First-principles data

| Formula | Case | Functional | Remark | Result |
|---|---|---|---|---|
| α-cristobalite SiO2(101) with 4.9 Si-H per nm² | bis(ethylbenzene)molybdenum adsorbed, 1.63 nm² cell, gas at 10 Pa | transition-state theory on HSE06-D3(BJ)//r2SCAN+rVV10 | not checked against measurements | log10 of the equilibrium fractional coverage by the intact molecule, ignoring reactions (250 °C) -7.7 |
| NH<sub>2</sub>/H-terminated Si(100)-(2×1) (one of each per dimer, all NH<sub>2</sub> on the same side of the dimer row) | reaction Si-H* + Ru(EtCp)2 → Si-Ru(EtCp)* + EtCpH (Ru(EtCp)2 = bis(ethylcyclopentadienyl)ruthenium) at a full inhibitor layer of butanethiol (bound by BuSH + NH2* → C4H9S* + NH3; 3.4 per nm²), slab cell with a surface area of 1.18 nm² | r2SCAN+rVV10 | not checked against measurements | transition-state energy (relative to the separated reactants) 1.85 eV; activation barrier (from the adsorbed state) 2.54 eV; reaction energy (from the separated reactants to the adsorbed products) 1.65 eV; reaction energy (from the separated reactants to the separated products) 1.30 eV |
| clean a-HfO<sub>2</sub> surface | bis(cyclopentadienyl)ruthenium adsorbed, slab cell with a surface area of 1.19 nm² | r2SCAN+rVV10 | one patch of a glass that a learned potential made | change in the cell's dipole moment on adsorption (positive if its positive end points outward) 0.62 e Å; zero-point correction to the adsorption energy 0.03 eV; harmonic entropy of adsorption (250 °C, 1 bar) -167 J/(mol K) |
| (2×1)-O/Mo(110) with 1/2 ML of O at 3-fold sites | reaction [C4H9S]* + MoO2Cl2 → Cl* + [C4H9S]MoO2Cl at a full inhibitor layer of butanethiol (bound by BuSH → C4H9S* + ½ H2; 5.0 per nm²), slab cell with a surface area of 1.82 nm² | rev-vdW-DF2//r2SCAN+rVV10 | not checked against measurements | reaction energy (from the separated reactants to the adsorbed products) 0.86 eV |
| clean Ru(0001) surface | reaction Ru(tmm)(CO)3 → C7H5O3Ru* + H* (by C-H scission; Ru(tmm)(CO)3 = tricarbonyl(trimethylenemethane)ruthenium) at a full inhibitor layer of butyl(dimethylamino)dimethylsilane (bound by SiMe2(nBu)(NMe2) → SiC8H20N* + ½ H2; 1.9 per nm²), 1.57 nm² supercell, gas pressure 10 Pa | transition-state theory on r2SCAN+rVV10 | not checked against measurements; a higher saddle may lie on the way; from a constrained structure, not a true saddle; the inhibitors move aside, over an unknown barrier; the rate leaves out the wait in a deeper state, so may be far too fast; the top may be a constrained point on the way into the layer; with estimated vibrations | log10 of the prefactor of the reaction from the adsorbed state in s⁻¹ (250 °C) 12.1; log10 of the rate constant of the reaction from the adsorbed state in s⁻¹ (250 °C) 9.4 |
| clean W(110) surface | reaction AlEt3 → AlEt2* + Et* (AlEt3 = triethylaluminium) at a full inhibitor layer of aniline (bound by aniline → C6H6N* + ½ H2; 2.7 per nm²), less one molecule per cell,, 1.48 nm² supercell, gas pressure 10 Pa | transition-state theory on r2SCAN+rVV10 | not checked against measurements; the product can fall back, so it assumes a further step that takes 1 s; with estimated vibrations | log10 of the net rate per site in s⁻¹, ignoring competing reactions (150 °C) 2.3; log10 of the net rate per site in s⁻¹, ignoring competing reactions (250 °C) 2.0; log10 of the net rate per site in s⁻¹, ignoring competing reactions (350 °C) 1.8 |
| amorphous Si3N4 with 4.3 NH2 and 4.3 NH per nm² | dicobalt hexacarbonyl tert-butylacetylene adsorbed, 1.16 nm² cell | HSE06-D3(BJ)//r2SCAN+rVV10 | not checked against measurements; a lower, reacted state exists; one patch of a glass that a learned potential made; the slab has a lower form | molecular adsorption energy (negative if bound) -1.06 eV |
| bare TiN(100) | reaction [CH3O3S]* + MoCl5 → Cl* + [CH3O3S]MoCl4* at a full inhibitor layer of methanesulfonic acid (bound by MeSO3H → CH3SO3* + ½ H2; 5.6 per nm²), 1.78 nm² cell, gas at 10 Pa | transition-state theory on r2SCAN+rVV10 | not checked against measurements; from a constrained structure, not a true saddle; the adsorbed precursor is ionized, so this holds only at about one per cell; the final products' energy is unknown; with estimated vibrations | log10 of the net rate per site in s⁻¹, ignoring competing reactions (250 °C) -35.5; log10 of the net rate per site in s⁻¹, ignoring competing reactions (400 °C) -28.1; log10 of the net rate per site in s⁻¹, ignoring competing reactions (550 °C) -23.3 |
| (0001)-oriented wurtzite ZnO with a hydroxyl-terminated surface carrying 5.6 bridged OH groups/nm² | MoCl5 adsorbed on a full inhibitor layer of aniline (bound by aniline + OH* → C6H6N* + H2O; 4.9 per nm²), less one molecule per cell,, slab cell with a surface area of 1.44 nm² | transition-state theory on optB88-vdW//r2SCAN+rVV10 | not checked against measurements; the adsorbed precursor is ionized, so this holds only at about one per cell; the polar slab has an unscreened field; with estimated vibrations | Arrhenius activation energy of molecular desorption (400 °C) 0.96 eV; log10 of the rate constant of molecular desorption in s⁻¹ (250 °C) 7.2; log10 of the rate constant of molecular desorption in s⁻¹ (400 °C) 9.3; log10 of the rate constant of molecular desorption in s⁻¹ (550 °C) 10.6 |
| clean Cu(111) surface | reaction Hf(NMe2)4 → C8H23HfN4* + H* (by C-H scission; Hf(NMe2)4 = tetrakis(dimethylamido)hafnium) at a full inhibitor layer of 1,3-diisopropylimidazol-2-ylidene (bound by IiPr → IiPr*; 1.3 per nm²), less one molecule per cell,, slab cell with a surface area of 1.48 nm² | optB88-vdW//r2SCAN+rVV10 | not checked against measurements; no path to this product was searched | reaction energy (from the separated reactants to the adsorbed products) -0.78 eV |
| amorphous Al<sub>2</sub>O<sub>3</sub> surface with 7.2 F atoms per nm² | reaction Ru(PhEt)(Et-chd) → Ru(PhEt)* + Et-chd (Ru(PhEt)(Et-chd) = (1-ethyl-1,4-cyclohexadiene)(ethylbenzene)ruthenium), slab cell with a surface area of 1.11 nm² | rev-vdW-DF2//r2SCAN+rVV10 | r2SCAN+rVV10 missed its lab check on barriers; a higher saddle may lie on the way; a lower path may exist; crowded by its periodic images; one patch of a glass that a learned potential made; the saddle may be that of another motion; the slab has a lower form | activation barrier (from the adsorbed state) 2.22 eV; transition-state energy (relative to the separated reactants) 0.92 eV |
| OH-terminated a-MoO<sub>3</sub> (4.1 OH/nm²) as a model for molybdenum native oxide | bis(ethylcyclopentadienyl)ruthenium adsorbed on a full inhibitor layer of butylphosphonic acid (bound by BuPO3H2 + OH* → PC4H10O3* + H2O; 3.4 per nm²), less one molecule per cell,, slab cell with a surface area of 1.46 nm² | transition-state theory on rev-vdW-DF2//r2SCAN+rVV10 | not checked against measurements; may be too low, as electrons probably enter the slab's coarsely sampled conduction band; one patch of a glass that a learned potential made; the reference layer relaxed to a lower form; with estimated vibrations | Arrhenius activation energy of molecular desorption (250 °C) 0.87 eV; log10 of the rate constant of molecular desorption in s⁻¹ (150 °C) 7.9; log10 of the rate constant of molecular desorption in s⁻¹ (250 °C) 9.9; log10 of the rate constant of molecular desorption in s⁻¹ (350 °C) 11.2 |